Simulation summary

crystal	case	theory	remark	result
monoclinic HfO2	W_i center, net spin 0 μB at charge +4 and 1 μB at charge +3	DFT (r2SCAN)	the spin is unsure; a lower electronic state was found; such barriers missed their lab check, and real ones can be far lower	non-radiative electron-capture barrier by Marcus theory, starting from charge state +4 1.10 eV
α-quartz O2Si	Al_Si-Ge_Si pair, net spin 1 μB at charge 0 and 0 μB at charge -1	HISS	the carrier changes its orbital on the way; such barriers missed their lab check, and real ones can be far lower	Marcus hole-capture barrier, q = -1 0.04 eV